First-principles data

- amorphous In-Ga-Zn oxide (In:Ga:Zn = 3:1:2), O atom (bonded to 1 Ga and 3 Zn; 2.84 Å from the defect) at an O vacancy (charge 0; the missing O was bonded to 2 In, 1 Ga and 1 Zn; nearest metals Ga at 1.5 Å, In at 1.9 Å, Zn at 2.0 Å, In at 2.6 Å and Ga at 3.0 Å): r²SCAN (remark: not checked against measurements; a learned potential made the glass; with the core hole its sign may differ) initial-state O 1s binding-energy shift (relative to its element's mean in the defect-free film) -0.11 eV, initial-state O 1s binding-energy shift (relative to the same atom without the defect) 0.11 eV
- pristine tungsten (100) surface, one impact of a neutral 25 eV He atom, incident along the normal, on a line that passes 1.08 Å from W at the top and 1.44 Å from W 1.5 Å below the top, slab at 0 K, at the moment of the greatest force on the projectile: r²SCAN molecular dynamics (remark: one trajectory, not a mean) force on the projectile 66.1 eV/Å, distance from the projectile to the nearest W atom 1.08 Å, depth of the projectile (below the host's highest atom, negative above it) 0.47 Å, kinetic energy of the projectile 5.88 eV
- hexagonal MoP (space group #187), ruthenium diffusion by exchange with a vacancy, at a Mo lattice site with a paired Mo vacancy, rich limits bounded by the pure elements or by spontaneously forming vacancies, no competing compounds included: PBEsol on r²SCAN geometries (remark: the same calculation in r2SCAN missed its lab check; a structure wasn't relaxed in its final electronic state; a saddle isn't fully relaxed; diffusion in real samples may be far faster) activation energy of diffusion with equilibrium vacancies (Mo-rich) 6.31 eV, activation energy of diffusion with equilibrium vacancies (P-rich) 4.79 eV
- V_O near the Al₂O₃/GaAs(001) interface (Ga-terminated GaAs), 2.5 Å into the amorphous Al2O3 from interface 1, the upper cation-terminated (001) face of GaAs against Al2O3, total charge +1, reaction: H in the O vacancy → the vacancy + H on a nearby anion: HISS (remark: one path at one site in one model; not checked against measurements) forward barrier 2.06 eV, reverse barrier 0.26 eV, reaction energy (final less initial state) 1.80 eV
- gas-phase dissociative ionization e⁻ + SiMe3(OiPr) → SiMe3 + OiPr⁺ (rearranged) + 2 e⁻: B2GP-PLYP-D3(BJ)//ωB97X-D3(BJ) (remark: not checked against measurements) thermochemical threshold energy at 0 K 10.71 eV
- ZrO₂, tetragonal, S.G. P42/nmc, 6.25% of cation sites occupied by Ge, epitaxial constraint: polar phase (111), biaxial strain -1%, orientation of lowest energy for this phase, 1 SQS, Zr₃₀Ge₂O₆₄: DFT-LDA (remark: not checked against measurements) shortest edge of the pseudocubic cell 5.003 Å, middle edge of the pseudocubic cell 5.024 Å, longest edge of the pseudocubic cell 5.114 Å
- clean (110)-oriented GaAs surface, C atom (bonded to 3 H and N; one of 2 alike) of intact adsorbed SiMe3(NMe2), at a coverage of 0.74/nm²: r²SCAN ΔSCF on r²SCAN+rVV10 geometries (remark: its lab check passed, but had no case like this) core-level C 1s binding energy (from the vacuum level of the adsorbate-free surface, calibrated to one measured line) 290.64 eV
- amorphous Si₃N₄ with surface densities of 4.3 NH₂ and 4.3 NH per nm², dimethylbis(methylcyclopentadienyl)hafnium adsorbed on a full inhibitor layer of acetylacetone (enol) (bound by Hacac + NH2* → C5H7O2* + NH3; 3.4 per nm²), 1.16 nm² surface unit cell: r²SCAN+rVV10 (remark: not checked against measurements; one patch of a glass that a learned potential made; the slab has a lower form) molecular adsorption energy (negative if bound) -0.77 eV
- Σ25(534)[112̄] symmetric tilt boundary in an fcc Al bicrystal: GGA-PBEsol (remark: not checked against measurements) work of separation 1.63 J/m²
- pristine molybdenum (110) substrate, C atom (bonded to 3 H and Ga, and to Mo of the surface; one of 3 alike) of intact adsorbed GaMe3, at a coverage of 0.89/nm²: r²SCAN on r²SCAN+rVV10 geometries (remark: at best metastable, as a reacted form is lower) Bader charge of C (ground state) -0.46 e, Bader charge of C (with the core hole, counting its charge) -1.22 e, adsorbate's gain of Bader electrons with the core hole (which overstates the charge transfer) 0.56, range of the initial-state C 1s shifts over the like atoms (highest less lowest) 0.07 eV
- aqueous reaction H2O2 + H16OSi10 (SMILES O[Si]12[SiH2][SiH]3[SiH2][SiH]([SiH2][SiH]([SiH2]3)[SiH2]1)[SiH2]2) → H2O + H16O2Si10 (SMILES O[Si]12O[SiH2][SiH]3[SiH2][SiH]([SiH2][SiH]([SiH2]3)[SiH2]1)[SiH2]2), in pure water, 1 M undissociated molecules, continuum solvation only: DLPNO-CCSD(T)/CBS//B3LYP-D4 plus ωB97M-V/SMD solvation (remark: checked against only a few measurements) Gibbs energy of reaction at 25 °C -504.8 kJ/mol
- perovskite-type CaTiO₃, (111) film clamped to the lattice of SrRuO3, space group Pc, pseudocubic axes a ≤ b ≤ c: GGA-PBEsol (remark: not checked against measurements) lattice constant a 3.835 Å, lattice constant b 3.835 Å, lattice constant c 3.865 Å, volume per formula unit 56.78 Å³, mean bond angle at the anions that join octahedra 153.8 degrees, largest deviation of a cell angle from 90° 1.9 degrees
- low-k OSG Si-O scission by HF with H₃PO₄ (aqueous, cluster model Si(CH₃)₃-OSiH₃), with 3 extra waters treated explicitly, 1 mol L⁻¹ preassembled etchant, direct pathway involving no adduct: ωB97M-V/SMD//B3LYP-D4 (remark: this method missed its lab check) Gibbs energy barrier at 25 °C (largest rise from the reactants or any minimum reached first) 99.6 kJ/mol, log10 of the Eyring rate per bond in s⁻¹ (25 °C, 1 mol/L of preassociated etchant) -4.7
- gas-phase reaction Ir(CH2CHCHCH2)Cp → Ir(CH2CHCHCH2) + Cp: ωB97M-V//PBE0-D3(BJ) in PySCF (remark: not checked against measurements) reaction enthalpy at 298 K 519.2 kJ/mol
- monoclinic HfZrO₄ (space group #7), tungsten-on-hafnium substitution, net magnetization 2 μB (q = 0), 3 μB (q = -1): HSE (remark: the host also self-traps holes; such energies were too low in their lab check) vertical emission energy if radiative (hole capture at charge -1) 3.35 eV
- gas-phase reaction SiMe2(NMe2)2 + H2O → SiMe2(NMe2)(OH) + HNMe2: transition-state theory on ωB97M-V//PBE0-D3(BJ) (remark: not checked against measurements; the barrier from the reactants' complex may be much higher) log10 of the rate per molecule in s⁻¹ under 100 Pa of the co-reactant (200 °C) -7.6, log10 of the rate per molecule in s⁻¹ under 100 Pa of the co-reactant (300 °C) -5.9, log10 of the rate per molecule in s⁻¹ under 100 Pa of the co-reactant (400 °C) -4.7
- bare α-Al2O3(0001), intact adsorbed EtSH, coverage 0.73 per nm²: r²SCAN on r²SCAN+rVV10 geometries shift of the vacuum level by the adsorbate (relative to the adsorbate-free surface) -0.50 eV
- Mo–N₂ bond cleavage in gas-phase Mo(N₂): r²SCAN-D4//ωB97X-D3(BJ) (remark: not checked against measurements) bond dissociation energy at 0 K 0.02 eV
- amorphous In-Ga-Zn oxide (In:Ga:Zn = 2:2:1), In atom (bonded to 5 O at 2.05 to 2.30 Å), defect-free, quenched sample 5: r²SCAN with semicore states (remark: such values missed their lab check, which had only other elements; a learned potential made the glass) quadrupole coupling C_Q of ¹¹⁵In -187 MHz
- RhSe2 (space group Pnma), r2SCAN structure, axes b < c < a: r²SCAN + Boltzmann transport with a constant mean free path (remark: not checked against measurements; it has a gap, or nearly one, in some functional, so may be no metal) transverse orbital magnetoresistance Δρ/ρ (averaged over three axes, with field times mean free path at 100 T nm) 1.6 %, transverse orbital magnetoresistance Δρ/ρ (averaged over three axes, with field times mean free path at 1000 T nm) 87 %, longitudinal orbital magnetoresistance Δρ/ρ (averaged over three axes, with field times mean free path at 100 T nm) 0.33 %, longitudinal orbital magnetoresistance Δρ/ρ (averaged over three axes, with field times mean free path at 1000 T nm) 10 %
- m-ZrO₂(1̄11) hydroxylated with 4.5 bridging OH nm⁻², reaction Ru(chd)(CO)3 → Ru(chd)(CO)2* + CO (Ru(chd)(CO)3 = tricarbonyl(1,3-cyclohexadiene)ruthenium), lateral cell area 1.33 nm², under 10 Pa of gas: transition-state theory on HSE06-D3(BJ)//r²SCAN+rVV10 (remark: r2SCAN+rVV10 missed its lab check on sticking probabilities) log10 of the net rate per site in s⁻¹, ignoring competing reactions (150 °C) -8.4, log10 of the net rate per site in s⁻¹, ignoring competing reactions (250 °C) -7.1, log10 of the net rate per site in s⁻¹, ignoring competing reactions (350 °C) -6.2, log10 of the net rate per site in s⁻¹, ignoring competing reactions (450 °C) -5.5
- O vacancy near the amorphous Al₂O₃/amorphous InGaZnO₄ interface, 6.6 Å into the amorphous InGaZnO4 from interface 2, total charge +2, reaction: H in the O vacancy + H on a nearby anion → the vacancy + H2: r²SCAN + harmonic transition-state theory (remark: one path at one site in one model; only H's modes are counted; no tunnelling; not checked against measurements) kinetic isotope effect on the reverse rate, hydrogen over deuterium (at 125 °C) 2.6, kinetic isotope effect on the reverse rate, hydrogen over deuterium (at 400 °C) 2.2
- clean (0001) surface of ruthenium, reaction HfI4 → HfI3* + I* at a full inhibitor layer of trimethoxy(propyl)silane (bound by Si(nPr)(OMe)3 → SiC6H15O3* + ½ H2; 1.9 per nm²), less one molecule per cell,, 1.57 nm² surface unit cell: rev-vdW-DF2//r²SCAN+rVV10 (remark: not checked against measurements) reaction energy (from the separated reactants to the adsorbed products) -4.41 eV
- an O vacancy in amorphous In-Ga-Zn oxide (In:Ga:Zn = 1:3:2), 168-atom sample no. 1: r²SCAN (remark: a learned potential made the glass; not checked against measurements; the RPA puts such levels lower in energy; corrected for the glass's own relaxation) transition level below conduction band (+2/0, between each charge's most stable site) -0.30 eV
- H at an interstitial site in amorphous In-Ga-Zn oxide (In:Ga:Zn = 2:1:2 at. ratio), EF at CBM, ½H₂ as reference state, 161-atom structure no. 5: HSE06 (relaxed in HSE06) (remark: a learned potential made the glass; the activation energy is too high, to judge by measurements) lowest formation energy plus long-range migration barrier (charge +1) 0.14 eV
- Nb_5 on 2D hexagonal BN (monolayer), lowest-energy structure found, unreacted with the surface: GGA-PBEsol (remark: the same calculation in r2SCAN+rVV10 missed its lab check; the program warned about an electronic state) binding energy per atom against free atoms (positive if bound) 4.84 eV
- gaseous [Zn(OMe)2]2: PBE0-D3(BJ) dipole moment 0.08 D, HOMO energy -7.00 eV, calculated HOMO-LUMO gap 5.94 eV, zero-point energy 437.7 kJ/mol, standard entropy at 298 K 576 J/(mol K), harmonic wavenumber of the strongest infrared band 1119 cm-1
- iridium adatom on the (100) face of fcc iridium, ideal bulk termination: RPBE + transition-state theory with r²SCAN vibrations (remark: the same calculation in r2SCAN missed its lab check) log10 of the defect's own diffusion coefficient in cm²/s at 300 °C -7.4, log10 of the surface mass-transport diffusivity δD in cm³/s at 100 °C -25.6, log10 of the surface mass-transport diffusivity δD in cm³/s at 300 °C -20.0, log10 of the surface mass-transport diffusivity δD in cm³/s at 400 °C -18.5
- cubic TiN (space group #225), (301) surface, unreconstructed (100) vicinal: LDA on rescaled PBEsol geometries (remark: not checked against measurements) surface energy 2.28 J/m²
- gas-phase dissociation SMe⁺ → H2CS⁺ + H, parent molecule: methanethiyl radical: ωB97M-V//ωB97X-D3(BJ) (remark: not checked against measurements) dissociation energy at 0 K 2.29 eV
- monoclinic InAl₇N₈ (space group #8), interstitial silicon atom, chemically ordered alloy: DD-RSH-CAM (remark: a lower state may be missing; the guest may have taken a host atom's site; not converged with the cell's size; this method missed its lab check) transition level above valence band (+4/+2) 3.13 eV, transition level below conduction band (+4/+2) 2.09 eV
- Sn-doped, O-deficient polar orthorhombic Pca2_1 ZrO₂ with Sn on 6.25% of cation sites and uncompensated vacancies on 1.56% of O sites, no applied stress, random alloy modelled by one Zr₃₀Sn₂O₆₃ SQS, single-domain, axis convention: 1 the longest axis, 3 parallel to P on the fluorite-referenced branch: GGA-PBEsol (remark: not checked against measurements) piezoelectric constant d33 -2.3 pm/V, piezoelectric constant d31 -3.7 pm/V, piezoelectric constant d32 -3.6 pm/V, piezoelectric constant d15 -4.4 pm/V, piezoelectric constant d24 9.3 pm/V, piezoelectric constant d33,f of a clamped film (along c) -4.50 pm/V